CuAl3P2Se2 in P-4m2
functional: the Bethe-Salpeter equation (on r²SCAN's bands)
BSE-calculated electron–hole binding energy of the lowest-lying spin-singlet exciton: 0.139 eV
energy of the lowest singlet exciton relative to the lowest triplet: 2.8 meV
offset above S_1 of the lowest singlet exciton that is not optically dark: 139 meV

Ag2VO2(AsO4) in P-1
functional: the Bethe-Salpeter equation (on r²SCAN's bands)
BSE-calculated electron–hole binding energy of the lowest-lying spin-singlet exciton: 0.597 eV
energy of the lowest singlet exciton relative to the lowest triplet: 236.2 meV
offset above S_1 of the lowest singlet exciton that is not optically dark: 0.000 meV